Formula, Case, Method, Unit-cell edge length a [Å], Lattice constant c [Å], Calculated density [g/cm^3], Mean distance to the closest neighbouring atom [Å], Shortest Nb nearest-neighbour distance [Å], Longest Nb–X distance (X = first-shell neighbor) [Å], experiment
WC-type niobium(III) nitride, ε_biax = +1.5% in the (0001) plane, GGA-PBEsol, 2.978, 2.840, 8.140, 2.230, 2.230, 2.230, "unstrained NbN (WC type, P-6m2): a = 2.95 Å (Nb-rich limit of homogeneity range); unstrained NbN (phase not stated): density 8.4 g/cm³ (298 K)"